First-principles data

crystal, space group, case, functional, result
Ag2RhBr6, P-31m, -, PBEsol, density of states within about 0.2 eV of the Fermi level 0.922 states/eV per atom
Pd₂In, Pnma, -, PET-MAD-S 1.6 (machine-learned potential), volume 16.6 Å³ per atom
Fr2NaAlCl6, Fm-3m, -, sX-LDA, calculated smallest direct gap 4.743 eV
Pb₅SnS₆, P2/m, -, r2SCAN, volume 26.3 Å³ per atom
V₃W₃Ge₂ (101̄0), R32, film 5.9 angstroms in thickness, HSE06, calculated band gap 0.00 eV
Ca₃Mg₂Zn₂, -, "slab cut parallel to the (100) plane, thickness ≈ 11 Å, indices referred to the ordered cell, In substituted for the outermost Mg", PBEsol, work function 3.50 eV
Pd2GeO6, C2/m, "sheet, 3 layers", r2SCAN+D3(BJ), ionization potential 8.20 eV
Y3ScIn4N8, Cm, "Pb substituting for In (site 3 of 4), 1 in 8", MACE-MPA-0 (machine-learned potential), substitution energy 1.42 eV